DFT results

Cd4S3Te (space group Pmn21) was studied in Stillinger-Weber (force field), where its bulk modulus equals 56 GPa. Hf4GeC2S (space group P-6m2) was studied in r2SCAN+rVV10, where its enthalpy of formation equals -1.3 eV/atom. MgCd2S3 (space group #119) (+1% axial strain in the [001] direction) was studied in DFT (r2SCAN), where its atomic volume equals 24 Å³/atom. Within r2SCAN+rVV10, TiZrTaSe6 (space group #156) (+1.5% equibiaxial strain in (0001)) is found to have a unit-cell edge length a of 3.663 Å, a c-axis lattice parameter of 18.35 Å, a mass density of 6.183 g/cm³, a mean nearest-neighbour distance of 2.623 Å, a d_min(Se–first shell) of 2.575 Å and a longest Se–X distance (X = first-shell neighbor) of 2.670 Å. Within DFT (r2SCAN), Na2MnSnI6 (space group R3) (remark: without LO-TO splitting) is found to have a maximum zone-center phonon frequency (no LO-TO splitting) of 147 cm^-1. CsRbH2I4 (space group #97) was studied in DFT (PBEsol), where its bulk modulus equals 9 GPa. Within HSE06+D3(BJ), GeSbTe3 (space group #148) is found to have an enthalpy of formation of -0.1 eV/atom. LaNiO2 (space group P4/mmm) (-2.4% biaxial strain in the (001) plane) was studied in DFT (LDA) (remark: without LO-TO splitting), where its maximum zone-center phonon frequency (no LO-TO splitting) equals 652 cm^-1. Within rVV10, SnCdTe2 (space group #156) is found to have an enthalpy of formation of -0.2 eV/atom. ordered Ba0.5Ca0.5S (space group #166) (+0.8% equibiaxial strain in (0001)) was studied in hybrid DFT (HSE06) (remark: without LO-TO splitting), where its maximum zone-center phonon frequency (no LO-TO splitting) equals 245 cm^-1. Within hybrid DFT (HSE06), TaNbTiN3 (space group #38) (remark: doubtful: it includes the strain energy of another functional's geometry) is found to have an enthalpy of formation of -1.3 eV/atom. Cd5ZnS5Te (space group Cm) was studied in DFT (r2SCAN), where its lowest optical phonon frequency at Γ (imaginary shown as negative) equals -54.90 cm^-1.